Simulation summary

At the r²SCAN+rVV10 level, orthorhombic LaY4Te6 in #63 shows an electrons per atom (filled shells, Te 5p) of 4.5 and a band centre from the Fermi level (filled shells, Te 5p) of -4.00 eV.
According to r2SCAN, baddeleyite-type LuOF has an electrons per atom (filled shells, Lu 5d) of 1.1, a band centre from the valence band top (filled shells, Lu 5d) of -3.00 eV, an electrons per atom (filled shells, Lu 4f) of 14, a band centre from the valence band top (filled shells, Lu 4f) of -1.59 eV, an electrons per atom (filled shells, O 2p) of 4.9 and a band centre from the valence band top (filled shells, O 2p) of -1.79 eV.
According to r²SCAN+rVV10, monoclinic BiSb11 in #8 has an electrons per atom (filled shells, Bi 6s) of 1.9, a band centre from the Fermi level (filled shells, Bi 6s) of -11.33 eV, an electrons per atom (filled shells, Bi 6p) of 3.0, a band centre from the Fermi level (filled shells, Bi 6p) of -3.35 eV, an electrons per atom (filled shells, Sb 5s) of 1.8 and a band centre from the Fermi level (filled shells, Sb 5s) of -9.51 eV.
At the r2SCAN level, Cs2La2Ti3O10 in Fmm2 shows an electrons per atom (filled shells, Ti 3d) of 2.0, a band centre from the valence band top (filled shells, Ti 3d) of -2.93 eV, an electrons per atom (filled shells, O 2p) of 4.9 and a band centre from the valence band top (filled shells, O 2p) of -2.03 eV.
At the r2SCAN level, monoclinic LiScGe2O6 in #14 shows an electrons per atom (filled shells, Sc 3d) of 1.2, a band centre from the valence band top (filled shells, Sc 3d) of -2.42 eV, an electrons per atom (filled shells, Ge 4s) of 0.5, a band centre from the valence band top (filled shells, Ge 4s) of -6.93 eV, an electrons per atom (filled shells, Ge 4p) of 1.0 and a band centre from the valence band top (filled shells, Ge 4p) of -3.77 eV.
At the r2SCAN level, tetragonal Ti2VRh in #123 shows an electrons per atom (filled shells, Ti 3d) of 2.9, a band centre from the Fermi level (filled shells, Ti 3d) of -1.89 eV, an electrons per atom (filled shells, V 3d) of 3.9, a band centre from the Fermi level (filled shells, V 3d) of -1.50 eV, an electrons per atom (filled shells, Rh 4d) of 8.3 and a band centre from the Fermi level (filled shells, Rh 4d) of -3.43 eV.
According to r2SCAN, Y3Pd13B2 in P6/mmm has an electrons per atom (filled shells, Y 4d) of 1.7, a band centre from the Fermi level (filled shells, Y 4d) of -2.76 eV, an electrons per atom (filled shells, Pd 4d) of 9.3, a band centre from the Fermi level (filled shells, Pd 4d) of -3.04 eV, an electrons per atom (filled shells, B 2p) of 2.4 and a band centre from the Fermi level (filled shells, B 2p) of -4.89 eV.
According to r²SCAN+rVV10, Cs3K3CdCl8 in R-3m has an electrons per atom (filled shells, Cl 3p) of 5.8 and a band centre from the valence band top (filled shells, Cl 3p) of -0.62 eV.
At the r2SCAN level, La6RhO12 in R-3 shows an electrons per atom (filled shells, O 2p) of 4.7 and a band centre from the valence band top (filled shells, O 2p) of -1.43 eV.
At the r²SCAN+rVV10 level, SrRuB in P4/nmm shows an electrons per atom (filled shells, Ru 4d) of 7.5, a band centre from the Fermi level (filled shells, Ru 4d) of -2.78 eV, an electrons per atom (filled shells, B 2p) of 2.4 and a band centre from the Fermi level (filled shells, B 2p) of -3.49 eV.
According to r2SCAN, rhombohedral ZrNb(PO4)3 in #161 has an electrons per atom (filled shells, Zr 4d) of 1.7, a band centre from the valence band top (filled shells, Zr 4d) of -3.85 eV, an electrons per atom (filled shells, Nb 4d) of 2.5, a band centre from the valence band top (filled shells, Nb 4d) of -4.52 eV, an electrons per atom (filled shells, P 3p) of 1.0 and a band centre from the valence band top (filled shells, P 3p) of -5.08 eV.
According to r2SCAN, BaPt4B in Pnma has an electrons per atom (filled shells, Ba 5p) of 6.0, a band centre from the Fermi level (filled shells, Ba 5p) of -12.98 eV, an electrons per atom (filled shells, Pt 5d) of 9.0, a band centre from the Fermi level (filled shells, Pt 5d) of -3.20 eV, an electrons per atom (filled shells, B 2p) of 2.5 and a band centre from the Fermi level (filled shells, B 2p) of -5.23 eV.
At the r2SCAN level, La3CoSi3 in P-1 shows an electrons per atom (filled shells, Si 3p) of 2.8 and a band centre from the Fermi level (filled shells, Si 3p) of -2.60 eV.
At the r2SCAN level, orthorhombic LaYPdCu in #38 shows an electrons per atom (filled shells, La 5d) of 2.3, a band centre from the Fermi level (filled shells, La 5d) of -2.06 eV, an electrons per atom (filled shells, La 4f) of 0.2, a band centre from the Fermi level (filled shells, La 4f) of -1.93 eV, an electrons per atom (filled shells, Y 4d) of 1.9 and a band centre from the Fermi level (filled shells, Y 4d) of -1.86 eV.
According to r2SCAN, orthorhombic BaAg5Al2 in #71 has an electrons per atom (filled shells, Ba 5p) of 6.0, a band centre from the Fermi level (filled shells, Ba 5p) of -13.60 eV, an electrons per atom (filled shells, Ag 4d) of 9.8, a band centre from the Fermi level (filled shells, Ag 4d) of -5.01 eV, an electrons per atom (filled shells, Al 3p) of 2.7 and a band centre from the Fermi level (filled shells, Al 3p) of -2.46 eV.
According to r²SCAN+U, cubic Ba2FeUO6 in #225 has an electrons per atom (filled shells, U 5f) of 2.7, a band centre from the valence band top (filled shells, U 5f) of -1.56 eV, an electrons per atom (filled shells, O 2p) of 5.0 and a band centre from the valence band top (filled shells, O 2p) of -2.85 eV.
At the r2SCAN level, tetragonal ScPdPt2 in #123 shows an electrons per atom (filled shells, Sc 3d) of 1.8, a band centre from the Fermi level (filled shells, Sc 3d) of -2.89 eV, an electrons per atom (filled shells, Pd 4d) of 9.3, a band centre from the Fermi level (filled shells, Pd 4d) of -2.99 eV, an electrons per atom (filled shells, Pt 5d) of 9.0 and a band centre from the Fermi level (filled shells, Pt 5d) of -3.15 eV.
According to r2SCAN, Zr2Co2Ga in Immm has an electrons per atom (filled shells, Zr 4d) of 3.1, a band centre from the Fermi level (filled shells, Zr 4d) of -2.22 eV, an electrons per atom (filled shells, Co 3d) of 7.8, a band centre from the Fermi level (filled shells, Co 3d) of -2.24 eV, an electrons per atom (filled shells, Ga 4s) of 1.2 and a band centre from the Fermi level (filled shells, Ga 4s) of -7.23 eV.
At the r2SCAN level, Ca5C4S in Cm shows an electrons per atom (filled shells, C 2p) of 3.4, an electrons per atom (filled shells, S 3p) of 5.4 and a band centre from the Fermi level (filled shells, S 3p) of -3.97 eV.
At the r²SCAN+rVV10 level, orthorhombic Ba2BiFeS5 in #62 shows an electrons per atom (filled shells, Ba 5p) of 6.0, a band centre from the valence band top (filled shells, Ba 5p) of -12.11 eV, an electrons per atom (filled shells, Bi 6s) of 1.9, a band centre from the valence band top (filled shells, Bi 6s) of -10.08 eV, an electrons per atom (filled shells, Bi 6p) of 2.2 and an electrons per atom (filled shells, Fe 3d) of 6.2.
At the r2SCAN level, cubic K2YIO6 in #225 shows an electrons per atom (filled shells, O 2p) of 5.0 and a band centre from the valence band top (filled shells, O 2p) of -2.12 eV.
According to r2SCAN, Ba3Zn4Al2 in C2/m has an electrons per atom (filled shells, Ba 5p) of 6.0, a band centre from the Fermi level (filled shells, Ba 5p) of -14.17 eV, an electrons per atom (filled shells, Zn 3d) of 10, a band centre from the Fermi level (filled shells, Zn 3d) of -7.50 eV, an electrons per atom (filled shells, Al 3p) of 3.6 and a band centre from the Fermi level (filled shells, Al 3p) of -2.17 eV.
At the r2SCAN level, tetragonal VPt2Ag in #123 shows an electrons per atom (filled shells, V 3d) of 3.8, a band centre from the Fermi level (filled shells, V 3d) of -2.19 eV, an electrons per atom (filled shells, Pt 5d) of 9.0, a band centre from the Fermi level (filled shells, Pt 5d) of -3.61 eV, an electrons per atom (filled shells, Ag 4d) of 9.8 and a band centre from the Fermi level (filled shells, Ag 4d) of -4.47 eV.
According to r2SCAN, Sc2Ni2Ga in Immm has an electrons per atom (filled shells, Ga 4p) of 2.8 and a band centre from the Fermi level (filled shells, Ga 4p) of -2.90 eV.